Calculated properties

Sn2Ca4Se7S [Pm] was studied in DFT (PBEsol), where its formation energy equals -1.31 eV per atom.

Sn2AgCa3 [P4/mmm] was studied in BEEF-vdW, where its volume equals 28.4 Å³ per atom.

Within WC, wurtzite GaN [P63mc] (+2% biaxial strain in the (10-10) plane) is found to have a lowest optical phonon at the zone centre (negative if imaginary) of 132.7 cm⁻¹.

ZnO (zinc monoxide) ((10-10) biaxial strain, ε = -1.2%) was studied in MACE-MPA-0 (machine-learned potential), where its energy relative to the unstrained cell equals 1.997 meV/atom and its mean in-plane stress, positive in tension equals -2.137 GPa.

Within DFT (PBEsol), Al3CuAs2S2 [P-4m2] is found to have an elastic Debye temperature of 384.8 K.

GaIn4P5 [R3m] was studied in GFN1-xTB (tight binding), where its bulk modulus equals 69 GPa.

Zn3Mg2Se4Te [R3m] (-2.4% axial strain in the [1-100] direction) was studied in DFT (PBEsol), where its lowest optical phonon at the zone centre (negative if imaginary) equals 22.16 cm⁻¹.

Within DFT (r2SCAN), CdN6 [C2] (remark: doubtful) is found to have a lattice constant b of 5.420 Å.

Ca4S3Se [Pm-3m] was studied in DFT (r2SCAN) (remark: without LO-TO splitting), where its highest zone-center phonon frequency equals 235 cm⁻¹.

Pd2LaSrSb2 [P-3m1] was studied in DFT (PBEsol), where its lowest optical phonon at the zone centre (negative if imaginary) equals 26.39 cm⁻¹.

Within DFT (PBEsol), InYSSe [R3m] is found to have a mean electron effective mass of 0.54 electron masses.

AuAgBaS2 [Cmme] was studied in DFT (LDA) (remark: doubtful: it includes the strain energy of another functional's geometry), where its formation energy equals -0.93 eV per atom.

Within MACE-MPA-0 (machine-learned potential), AlCaBa2 [P4mm] (remark: without LO-TO splitting) is found to have a highest zone-center phonon frequency of 178 cm⁻¹.

Within Stillinger-Weber (force field), ZnHg4Se2Te3 [Imm2] (+1.5% shear deformation between [001] and [010]) is found to have a lowest optical phonon at the zone centre (negative if imaginary) of 32.79 cm⁻¹.

B19 PtV (+1.6% axial strain in the [010] direction) was studied in MGGAC, where its density of states within about 0.2 eV of the Fermi level equals 1.034 states/eV per atom and its mean Fermi velocity equals 3.159 10⁵ m/s.

In6Sr4O12Te [I-43m] was studied in DFT (PBEsol) (remark: doubtful), where its hole mass (harmonic mean over directions) equals 9.241 m_e.